crystal & case & theory & remark & desorption energy of the gaseous product [eV] \\
\hline
F-covered monoclinic ZrO$_2$(-111), 18.0 F atoms/nm² & ligand transfer F* + BCl3 → Cl* + BFCl2, which hands Cl to a top Zr atom (originally bonded to 5 F and 3 O), 1.33 nm^2 surface supercell & RPBE//r2SCAN+rVV10 & not checked against measurements; includes a rearrangement after desorption; the starting site has a lower form; the surface is metastable, as it has a lower form & -1.46 \\
(101) surface of α-cristobalite SiO$_2$ with 4.9 Q³ silanols per nm² & reaction O-H* + SiH3(NSi2H6) → O-SiH2(NSi2H6)* + H2 (first ligand exchange), slab area 1.63 nm² per cell & HSE06-D3(BJ)//r2SCAN+rVV10 with a CCSD(T) cluster correction & not checked against measurements; includes a rearrangement after desorption & -0.14 \\
GaAs(110), with one OH on each top Ga and one H on each top As & etch step *Ga + *AsH + HF(g) + HF(g) → *Ga-F + *AsH-H + HF(g) (HF splitting its H-F bond over Ga and AsH, with a second HF as the proton's relay), 1.35 nm^2 surface supercell & rev-vdW-DF2//r2SCAN+rVV10 & not checked against measurements; a better way to the gas may need less; the surface is metastable, as it has a lower form & 0.45 \\
H-covered Si(001)-2×1, with its top three layers of Ge & reaction H* + H* → H2(g) (recombinative desorption; both atoms leave one Ge atom) with both atoms from the first of two neighbouring top atoms that aren't dimerised (GeH-H and GeH-H), periodic surface cell, 2.36 nm² & r2SCAN+rVV10 & not checked against measurements; includes a rearrangement after desorption & -0.23 \\
a-Si$_3$N$_4$ surface at coverages of 4.3 nm⁻² for NH$_2$ and 4.3 nm⁻² for NH & etch step (*N)2(*NH)Si(NH2) + HF(g) + HF(g) → (*N)(*NH)SiF(NH2) + *NH + HF(g) (HF breaking the Si-N back bond (to *N), with a second HF as the proton's relay), scission of the 1.81 Å bond at the Si with starting Si-N bonds of 1.71, 1.71, 1.81 and 1.85 Å, in-plane cell area 1.16 nm² & HSE06-D3(BJ)//r2SCAN+rVV10 & not checked against measurements; a better way to the gas may need less; its edge-sharing tetrahedra may be unusually reactive; one patch of a glass that a learned potential made; one site of one small amorphous model; the surface is metastable, as it has a lower form & 0.54 \\
Cl/Ge(110) & reaction P(SiH3)3(g) + Cl* → P(SiH3)2* + SiH3Cl(g) (exchange with a surface group; the two bonds swap partners) at a surface Ge atom, periodic surface cell, 1.36 nm² & ωB97M-V//r2SCAN+rVV10 with a CCSD(T) cluster correction & not checked against measurements; includes a rearrangement after desorption; includes the strain of a crowded layer & -1.80 \\
m-HfO$_2$(-111) surface with mixed hydroxylation, 2.3 bridging and 2.3 terminal OH per nm² & reaction O-H* + Ir(acac)3 → O-Ir(acac)2* + Hacac (first ligand exchange), periodic surface cell, 1.31 nm² & ωB97M-V//r2SCAN+rVV10 & not checked against measurements & 2.11 \\
(2×1)-reconstructed Si(100) carrying one Cl on every dimer atom & etch step (*Ge)SiCl3 + Cl(g) → *Ge• + SiCl4(g) (Cl• breaking the last Si-Ge back bond, from the Si side; once the site has reacted with 2 Cl2; Ge in place of three of the site's Si neighbours), 1.18 nm^2 surface supercell & rev-vdW-DF2//r2SCAN+rVV10 & not checked against measurements; includes the strain of a crowded layer; other bonds change too & 0.30 \\